r2SCAN run on amorphous InGaZnO4 cooled from the melt at 3 K/ps, O atom (bonded to 2 In and 2 Ga; 3.98 Å from the defect) at interstitial H (charge +1; as a hydroxyl; nearest metals Ga at 2.3 Å, In at 2.5 Å, In at 2.8 Å, In at 3.1 Å and Zn at 3.2 Å) (remark: such values missed their lab check; a learned potential made the glass) finished: quadrupole coupling C_Q of ¹⁷O = -2.16 MHz, field-gradient asymmetry η = 0.83